DFT results

gas-phase reaction BH2(NHtBu) → BH + tBuNH2 | r2SCAN-D4//PBE0-D3(BJ) (remark: not checked against measurements; the saddle lies below the separated products; the program warned about an electronic state) | single-step barrier height in enthalpy at 298 K: 425.8 kJ/mol
Ir [Fm-3m], randomly placed interstitial B atoms, 5.8 per 100 lattice sites | GGA-PBEsol | r.m.s. atomic displacement √⟨u²⟩ relative to the lattice sites: 0.08 Å | largest principal strain against the perfect crystal at equal volume (in any cell, uncertain by up to 2 points): 0.1 % | average number of iridium atoms coordinating an interstitial: 6
amorphous InGaZnO4 (cooled at 270 K/ps), O atom (bonded to 3 In and 1 Zn at 2.00 to 2.22 Å), defect-free, quenched sample 6 | HSE06 on r2SCAN geometries (remark: such values missed their lab check; a learned potential made the glass; the sign means little, as η is near 1) | NQCC C_Q for ¹⁷O: -2.09 MHz
zinc-blende GaAs, Sn<sub>As</sub> defect, charge -1, no free-carrier scattering, 1e20 defects/cm³ | PBEsol (partly with r2SCAN force constants) + T-matrix and Boltzmann transport (remark: the same calculation in r2SCAN missed its lab check on dopants that give free carriers; the defect's scattering is probably a little low) | 200 K lattice thermal conductivity: 38.6 W/m-K | 400 K lattice thermal conductivity: 19.7 W/m-K | 600 K lattice thermal conductivity: 13.1 W/m-K
H-capped Si(100)-(2×1) dimer surface, one H per dimer atom, after Cl substitution of 6.8 H per square nanometre, reaction H(surface) + 1/2 Cl2(g) → Cl(surface) + 1/2 H2(g), 1.18 nm² cell | HSE06//r2SCAN+rVV10 (remark: r2SCAN+rVV10 missed its lab check on metals) | average ΔE of reaction over the coverage range from zero to the present coverage: -1.58 eV
an isolated pair of neutral He and Pb atoms, lowest electronic state found, head-on collision, by centre-of-mass energy | scalar-relativistic MP2 (remark: not checked against measurements) | r<sub>min</sub>(E = 300 eV): 0.4948 Å | r<sub>min</sub>(E = 1000 eV): 0.313 Å | r<sub>min</sub>(E = 3000 eV): 0.1893 Å
Cl⁻ formation from gas-phase GaCl<sub>2</sub>(NC<sub>4</sub>H<sub>8</sub>)⁻ by neutral loss of GaCl(NC<sub>4</sub>H<sub>8</sub>), ligand: pyrrolidino | ωB97M-V//ωB97X-D3(BJ) (remark: not checked against measurements) | 0 K dissociation energy: 1.99 eV
OH-terminated amorphous TiO<sub>2</sub> (4.1 OH nm⁻²), MoO2Cl2 adsorbed on a full inhibitor layer of acetic acid (bound by AcOH + OH* → C2H3O2* + H2O; 4.1 per nm²), less one molecule per cell,, 1.46 nm² cell | transition-state theory on r2SCAN+rVV10 (remark: not checked against measurements; one patch of a glass that a learned potential made; with estimated vibrations) | Arrhenius E<sub>a</sub> for molecular desorption at 400 °C: 0.98 eV | log10 A (s⁻¹), molecular desorption, 400 °C: 17.9 | 250 °C rate constant for desorption as the intact molecule, as log10(k/s⁻¹): 8.4 | 400 °C rate constant for desorption as the intact molecule, as log10(k/s⁻¹): 10.5 | 550 °C rate constant for desorption as the intact molecule, as log10(k/s⁻¹): 11.8
free pair of neutral boron and phosphorus atoms, lowest electronic state found, relative to the separate atoms | scalar-relativistic MP2 (remark: not checked against measurements) | interatomic potential at 0.07 Å: 9752.6 eV | interatomic potential at 0.1 Å: 5797.4 eV | interatomic potential at 0.125 Å: 4077.6 eV | interatomic potential at 0.2 Å: 1838.6 eV | interatomic potential at 0.25 Å: 1218.9 eV | interatomic potential at 0.3 Å: 837.7 eV
bare (0001) surface of α-Al<sub>2</sub>O<sub>3</sub>, intact adsorbed MeOH, coverage 0.73 per nm² | r2SCAN on r2SCAN+rVV10 geometries | vacuum-level shift upon adsorption (vs. the adsorbate-free surface): -0.54 eV
gaseous BCl2(NMe3), name: dichloro(trimethylamine)boron | B2GP-PLYP-D3(BJ)//ωB97X-D3(BJ) (remark: not checked against measurements) | first vertical ionization energy: 6.29 eV | adiabatic IP: 5.09 eV | adiabatic EA with the anion optimized to a complex of weakly interacting fragments: -0.02 eV | vertical detachment energy of the anion (weakly bound fragments): 2.20 eV
(100)-(2×1) Si<sub>0.5</sub>Ge<sub>0.5</sub> with one H on each dimer atom, etch step (*Ge)2(*SiH)GeH + HF(g) + H2O(g) → (*Ge)2(*SiH)GeF + H2(g) + H2O(g) (HF replacing H, with H2O as the proton's relay), 1.22 nm² cell | ωB97M-V//r2SCAN+rVV10 (remark: r2SCAN+rVV10 missed its lab check on barriers; one random arrangement of the alloy) | activation energy from the adsorbed state: 1.84 eV | transition-state energy relative to the separated reactants: 1.10 eV | reverse barrier from the adsorbed products: 1.91 eV | overall energy barrier, desorption included (largest energy rise from any state to any later state): 1.84 eV
zb-AlN supercell whose cation sublattice is 4.17% titanium and whose anion sublattice is 4.17% carbon, stress-free, one quasi-random Al46Ti2C2N46 cell | GGA-PBEsol (remark: not checked against measurements) | energy referenced to the wurtzite polymorph: 46.6 meV per formula unit
amorphous ternary oxide containing gallium and zinc in a mole ratio of 1 to 2, Zn atom (neighbours O at 1.91, 1.91 and 2.10 Å; nearest metal Zn at 2.77 Å; 2.08 Å from the defect) with the most spin in its sphere at an O vacancy (charge +1; the missing O was bonded to 4 Zn; nearest metals Zn at 1.8 Å, Zn at 2.0 Å, Zn at 2.1 Å, Ga at 2.9 Å and Zn at 3.0 Å) | LAK on r2SCAN geometries (remark: not checked against measurements; a learned potential made the glass; the isotropic part lacks core polarization; this form is never the stable one in HSE06) | contact hyperfine coupling to the Zn-67 nucleus: 183 MHz | zinc-67 principal hyperfine parameter A of smallest magnitude: 172 MHz | zinc-67 principal hyperfine parameter A of intermediate magnitude: 175 MHz | largest-magnitude principal value of the ⁶⁷Zn hyperfine tensor: 201 MHz
reaction Ru(C6H6)(chd)(g) + 5 CH3CH(CH3)OH(g) → Ru(s) + 5 CH3C(CH3)O(g) + 6 C2H4(g), chd: 1,3-cyclohexadiene | optB88-vdW//rev-vdW-DF2 (remark: this method missed its lab check, putting depositions too far uphill) | ΔE<sub>rxn</sub> (electronic): 3.62 eV | Gibbs free energy change at 200 °C for gaseous reactants and products each at 1 bar: -1.58 eV | Gibbs free energy change at 300 °C for gaseous reactants and products each at 1 bar: -2.53 eV | Gibbs free energy change at 400 °C for gaseous reactants and products each at 1 bar: -3.47 eV
polar orthorhombic (Pca21) HfO2 with Si on 3.12% of the cation sites, stress-free, one quasi-random Hf31SiO64 cell, uniform polarization reversal with the polar and spacer layers swapping roles | r²SCAN (remark: the same calculation in r2SCAN+rVV10 missed its lab check; another path to the same state is lower; real films switch at far lower fields) | intrinsic coercive field from the maximum slope of the switching path, forward: 14.0 MV/cm | intrinsic E<sub>c</sub> from the steepest slope of the path (backward): 14.0 MV/cm
CF2 adsorbed on bare NiSi(010), in the setting Pnma, whose b is the shortest axis, coverage 0.89 per nm², intact | rev-vdW-DF2 (remark: not checked against measurements; the thin slab distorts; the surface is metastable, as it has a lower form; at best metastable, as a reacted form is lower in r2SCAN+rVV10; a bond of the surface opens) | E<sub>ads</sub> (negative for stable adsorption): -2.60 eV
dissociative electron attachment to gas-phase FeBr producing Fe⁻ and Br | r2SCAN-D4//ωB97X-D3(BJ) (remark: not checked against measurements; includes a large, rough spin-orbit shift; a ground state's spin is unsure) | thermodynamic energy threshold E<sub>thr</sub> at 0 K: 2.85 eV
gas-phase dissociative electron attachment e⁻ + ZrCl(NMe2) → Zr(NMe2)⁻ + Cl | r2SCAN-D4//ωB97X-D3(BJ) (remark: not checked against measurements; a ground state's spin is unsure) | thermodynamic energy threshold E<sub>thr</sub> at 0 K: 4.92 eV
gaseous Ru(CO)(N2), name: carbonyl(dinitrogen)ruthenium | ωB97M-V//ωB97X-D3(BJ) | spin multiplicity of the ground state: 3
amorphous MoO<sub>3</sub> with 4.1 × 10¹⁴ OH/cm² (model of Mo native oxide), tetrakis(dimethylamido)hafnium adsorbed on a full inhibitor layer of butanethiol (bound by BuSH + OH* → C4H9S* + H2O; 4.1 per nm²), less one molecule per cell,, 1.46 nm² cell, gas at 10 Pa | transition-state theory on optB88-vdW//r2SCAN+rVV10 (remark: not checked against measurements; one patch of a glass that a learned potential made; with estimated vibrations) | log10 of the equilibrium fractional coverage by the intact molecule at 250 °C, ignoring reactions: -3.1
C [Fd-3m], O on C's site next to interstitial C, in its lowest form at each charge | r²SCAN | algebraically smallest eigenvalue of P<sub>ij</sub>, the elastic dipole tensor, in the 0 charge state (positive if the crystal expands): 7.2 eV | middle principal value of the elastic dipole tensor P<sub>ij</sub> at q = 0 (positive = expands the crystal): 10.4 eV | maximum eigenvalue of the elastic dipole tensor P<sub>ij</sub> for q = 0 (positive = expansive): 67.1 eV
amorphous ternary oxide containing indium and zinc in a mole ratio of 1 to 3, Zn atom (bonded to 4 O; 2.41 Å from the defect) at interstitial H (charge +1; as a hydroxyl; nearest metals Zn at 2.3 Å, Zn at 2.4 Å, Zn at 2.5 Å, Zn at 2.6 Å and Zn at 2.7 Å) | LAK on r2SCAN geometries (remark: such values missed their lab check; a learned potential made the glass) | C_Q (e²qQ/h) of ⁶⁷Zn: 22.6 MHz
capture of a free electron by vapor-phase W(CO)<sub>2</sub>(NH<sub>3</sub>) with dissociation to W(CO)(NH<sub>3</sub>)⁻ + CO | B2GP-PLYP-D3(BJ)//ωB97X-D3(BJ) (remark: not checked against measurements) | thermodynamic energy threshold E<sub>thr</sub> at 0 K: 2.10 eV
layered hexagonal (held flat) GaN with In on 33.3% of the cation sites, clamped to the wurtzite phase's (0001) plane at -1% biaxial strain, one quasi-random Ga32In16N48 cell | GGA-PBEsol (remark: not checked against measurements) | a lattice parameter: 3.266 Å | c: 5.484 Å
gaseous AlCl2(NC4H8), name: dichloro(pyrrolidino)aluminium | r2SCAN-D4//ωB97X-D3(BJ) (remark: not checked against measurements) | adiabatic IP: 7.84 eV | adiabatic electron affinity E<sub>ea</sub>: 0.85 eV | vertical electron detachment energy of the anion: 1.89 eV
(0001)-oriented β-Si<sub>3</sub>N<sub>4</sub> with surface concentrations of 6.0 × 10¹⁴ NH<sub>2</sub>/cm² and 6.0 × 10¹⁴ NH/cm², F atom (in F5H5HfN3W; bonded to W) of the adsorbed product of the step Hf-N-H* + WF6 → Hf-N-WF5* + HF (earlier: HfCl4 binds at N-H and loses Cl as HCl, then NH3 replaces the grafted group's Cl with NH2, releasing HCl (three times)), coverage 0.67 per nm² | r2SCAN ΔSCF on r2SCAN+rVV10 geometries (remark: not checked against measurements; the product may have lower forms) | F 1s BE shift (reference: F attached to W in WF<sub>6</sub> vapor): -5.78 eV | initial-state part of BE(F 1s) − BE(1s of W-bonded F in WF<sub>6</sub> gas): -4.68 eV | screening contribution to the F 1s binding energy shift with respect to F bound to W in gaseous WF<sub>6</sub>: -1.10 eV
Br-terminated Ge(100)-(2×1) (one Br per dimer atom), etch step (*Ge)2GeBr2 + HBr(g) → (*Ge)GeBr3 + *GeH (HBr breaking the Ge-Ge back bond; once the site has reacted with 1 Br2), 1.28 nm² cell | r2SCAN+rVV10 (remark: includes the strain of a crowded layer; its k-points omit Γ, so the gap may be too wide; one ligand starts as a bridge to another atom) | pre-reaction highest occupied energy level of the slab with respect to vacuum: -5.96 eV | lowest unoccupied orbital energy of the initial slab on the absolute vacuum scale: -4.90 eV
bixbyite In<sub>2</sub>O<sub>3</sub>, S<sub>O</sub> defect, charge +3, spin 1/2, about C1 symmetry, nucleus: O with 1 S at 1.59 Å and 2 In at 2.42 to 2.44 Å, 1.59 Å from the atom with the most spin | HSE (remark: this charge is never the stable one) | ¹⁷O HFC principal value A<sub>ii</sub> (lowest in magnitude): 19.4 MHz | ¹⁷O principal hyperfine coupling constant (middle by magnitude): 20.1 MHz | oxygen-17 hyperfine interaction tensor eigenvalue farthest from zero: -106 MHz | core correction A<sub>1c</sub> to the ¹⁷O Fermi-contact hyperfine coupling: 35.8 MHz
monoclinic HfO2 [P21/c], La on Hf's site, charge +1, spin 1, about C1 symmetry, nucleus: La with 7 O at 2.31 to 2.42 Å, part of the defect, 2.34 Å from the atom with the most spin | r2SCAN on HSE06 geometries (remark: a lower, rearranged state exists; the isotropic part lacks core polarization) | ¹³⁹La isotropic hyperfine coupling constant: 107 MHz | anisotropic ¹³⁹La hyperfine coupling constant b (A∥ = a + 2b): -19.4 MHz
gas-phase dissociation SiCl2(OEt) → SiCl2 + OEt | ωB97M-V//ωB97X-D3(BJ) (remark: not checked against measurements; a structure keeps a stray imaginary mode) | bond dissociation energy at 0 K: 2.83 eV
gas-phase reaction AlH(CH3)Cl → Al(CH2)Cl + H2 | ωB97M-V//PBE0-D3(BJ) (remark: not checked against measurements) | enthalpy of reaction at 298 K: 305.1 kJ/mol